La4PTe2Se (P2/m, No. 10) by r2SCAN+rVV10 => 5d-projected electron count per La site in the occupied bands 2.1, 4f-projected electron count per La site in the occupied bands 0.2, DOS-weighted average of E − EF over occupied La 4f states -2.28 eV, 3p-projected electron count per P site in the occupied bands 3.7, DOS-weighted average of E − EF over occupied P 3p states -2.81 eV, 5s-projected electron count per Te site in the occupied bands 1.6
SrSiF (R-3m, No. 166) by DFT-r2SCAN => E_f -2.3 eV per atom
Cs3NaTc2O8 (C2/m, No. 12) by r2SCAN shifted to the HSE06 gap => refractive index nearly perpendicular to (100) at a wavelength of 589 nm 1.50, refractive index nb at 589 nm 1.65, n(589 nm) at 4° from c 1.94
SrPt (P63/mmc, No. 194) by DFT-r2SCAN => unscreened Drude ħω_p 3.44 eV, minimum unscreened plasma energy over polarizations 2.36 eV, lowest plasmon energy ħω_pl 7.99 eV, opaque-surface solar absorptance α_sol 56 %, fraction of daylight transmitted by a 10-nm-thick film 60 %, hyperbolic bandwidth 0.00 eV
Pb2CoPuO6 (C2/m, No. 12) by r2SCAN+U => volume per atom 14 Å³ per atom
Ca3Y4S8 (C2/m) by DFT-r2SCAN => volume per atom 23 Å³ per atom
CaY2Mg (P4/mmm, No. 123) by DFT-r2SCAN => mean Bader atomic volume of calcium 20.2 Å^3, mean Bader atomic volume of yttrium 37.5 Å^3, mean Bader atomic volume of magnesium 35.9 Å^3
SmPtGe (Pnma) by DFT-r2SCAN => bare plasma frequency ωpl 3.72 eV, rms Fermi velocity ⟨v_F²⟩^(1/2) 4.77 ×10⁵ m/s, ρ0 × λ 18.2 ×10⁻¹⁶ Ω m², minimum plasma frequency 3.11 eV, largest principal plasma frequency 4.59 eV, resistivity scaling figure of merit ρλ for the best axis 11.9 ×10⁻¹⁶ Ω m²
LiRhCl4 (P2/m, No. 10) by r2SCAN+rVV10 => b-axis electron effective mass 0.75 mₑ, electron mass 4° off the ab-plane normal 2.7 mₑ, me* at 4° from a 4.4 mₑ
barium dititanate (Pnma, No. 62) by r2SCAN shifted to the HSE06 gap => static refractive index n(0) 2.04, high-frequency dielectric constant 4.17, n(589 nm) 2.09, double refraction at long wavelengths 0.103, refractive-index anisotropy at 589 nm 0.106, constringence 30
Ti2Pt8Si (Immm) by DFT-r2SCAN => closest Pt–Si contact distance 2.33 angstrom, closest Ti–Pt contact distance 2.70 angstrom, NN Pt–Pt separation 2.71 angstrom
PbTm2S4 (Pnma, No. 62) by r2SCAN shifted to the HSE06 gap => static refractive index n(0) 2.63, high-frequency dielectric constant 6.89, n(589 nm) 2.81, double refraction at long wavelengths 0.017, refractive-index anisotropy at 589 nm 0.013, constringence 12
Ca3Ni3Cu (Cmcm, No. 63) by DFT-r2SCAN => E_f -0.1 eV per atom
SrIr3 (R-3m) by DFT-r2SCAN => hyperbolic bandwidth 0.00 eV, interband ε2 averaged over 800–2500 nm 57
Bi2NiSnO6 (P21/c, No. 14) by r2SCAN+U => closest Sn–O contact distance 2.07 angstrom, closest Ni–O contact distance 2.09 angstrom, closest Bi–O contact distance 2.24 angstrom
niobium tetraiodide (Cmc21, No. 36) by r2SCAN+rVV10 => mean Bader atomic volume of niobium 15.0 Å^3, mean Bader atomic volume of iodine 41.4 Å^3
Rb4RuO4 (C2/m, No. 12) by DFT-r2SCAN => closest Ru–O contact distance 1.89 angstrom, closest Rb–O contact distance 2.75 angstrom
SrCaIn4O8 (R3m, No. 160) by DFT-HSE06 => calculated E_gap 2.2 eV
Tl2InAt3 (Immm, No. 71) by r2SCAN+rVV10 => electron DOS effective mass 0.60 mₑ, effective conduction band density of states (300 K) 1.2e+19 per cm³, CB1–CB2 separation 0.87 eV, hole effective mass 0.33 mₑ, hole DOS effective mass 0.63 mₑ, hole effective density of states (Nv) at 300 K 1.3e+19 per cm³
Mg5Pd2In5 (C2/m, No. 12) by DFT-r2SCAN => unscreened Drude ħω_p 5.97 eV, minimum unscreened plasma energy over polarizations 4.66 eV, lowest plasmon energy ħω_pl 11.79 eV, −Re(ε)/Im(ε) at a wavelength of 633 nm 1.1, opaque-surface solar absorptance α_sol 22 %, fraction of daylight transmitted by a 10-nm-thick film 21 %
DyRh2B2C (I4/mmm, No. 139) by DFT-r2SCAN => average QTAIM charge of Dy 1.84 e, average QTAIM charge of Rh -0.49 e, average QTAIM charge of B 0.78 e, average QTAIM charge of C -2.41 e
BaMgZnSi2 (I-4m2, No. 119) by DFT-r2SCAN => interband ε2 averaged over 800–2500 nm 12
Na2Y2PaS6 (C2/m, No. 12) by DFT-HSE06 => calculated E_gap 1.9 eV
CrV2Te2Se4 (Pc, No. 7) by r2SCAN+rVV10 => magnetization M 0.0 μ_B/atom
Rb2CuBr7 (I4/mmm, No. 139) by r2SCAN+rVV10 => electron DOS effective mass 1.1 mₑ, effective conduction band density of states (300 K) 3.1e+19 per cm³, CB1–CB2 separation 1.39 eV, hole effective mass 1.2 mₑ, hole DOS effective mass 8.6 mₑ, hole effective density of states (Nv) at 300 K 6.3e+20 per cm³
CaIrGaSn (Cmc21) by DFT-HSE06 => calculated E_gap 0.0 eV
potassium copper phosphate (P21, No. 4) by r2SCAN shifted to the HSE06 gap => static refractive index n(0) 1.65, high-frequency dielectric constant 2.73, n(589 nm) 1.68, double refraction at long wavelengths 0.038, refractive-index anisotropy at 589 nm 0.053, constringence 25
La2FeCo3 (Cm, No. 8) by DFT-r2SCAN => volume per atom 17 Å³ per atom
Ca2Ag2F7 (C2/m, No. 12) by DFT-HSE06 => magnitude of the largest Ag magnetic moment within atomic spheres 0.34 Bohr magnetons
CaBi2S4 (Pnma) by r2SCAN+rVV10 => average QTAIM charge of Ca 1.55 e, average QTAIM charge of Bi 1.38 e, average QTAIM charge of S -1.07 e
Mg2ZrIn4 (I4/mmm, No. 139) by DFT-r2SCAN => density of electronic states at εF 0.26 per eV per atom
Sc2MgCu2Au2Al (P-4m2, No. 115) by DFT-r2SCAN => wavelength of the dip in reflectivity 440 nm, reflectance at the local minimum of the reflection spectrum 35 %